Simulation summary

Crystal & Space group & Case & Method & Result \\
\hline
orthorhombic ordered In$_{0.75}$Ga$_{0.25}$As$_{0.5}$Sb$_{0.5}$ & Pmm2 & +1.5% biaxial strain in the (001) plane & DFT (r2SCAN) & lattice parameter a 4.460 Å; lattice parameter b 4.481 Å; length of lattice vector c 12.28 Å; calculated density 5.464 g/cc; mean nearest-neighbour distance 2.683 Å; shortest As nearest-neighbour distance 2.574 Å \\
tetragonal ordered In$_{0.2}$Al$_{0.8}$As$_{0.8}$Sb$_{0.2}$ & I$\bar{4}$m2 & - & DFT-PBEsol & volume 25.1 Å^3/atom \\